DFT results

r2SCAN predicts that Si: silicon with 2 C and 1 F added, structure cbd2f6 has a total energy change from the initial state of -0.73 eV. r2SCAN gives HfO2: polar orthorhombic HfO2 with 1 C and 1 Zr added, and 1 Hf and 2 O removed, in charge state +2, structure 63090c a total energy change from the initial state of -0.44 eV. r2SCAN predicts that SiO2: α-quartz with 1 C and 2 H added, in charge state +2, structure 45d7b2 has a total energy change from the initial state of -4.94 eV. PBEsol gives SiC: 4H-SiC with 3 H added and 1 Si removed, in charge state +1, structure ea6094 a total energy change from the initial state of -9.36 eV.